DFT results

Crystal  Functional  Binding energy [meV/Å²]  Spacing [Å]  Interface dipole [eV]
ZrSe3/HfNBr bilayer  r²SCAN+rVV10  14.8  3.54  0.0375
HfSe2 on WSSe  r²SCAN+rVV10  15.7  3.54  0.0665
WS2/arsenene bilayer  r²SCAN+rVV10  14.3  3.53  0.00391
SnSe2/InSe bilayer  r²SCAN+rVV10  11.9  3.52  0.0231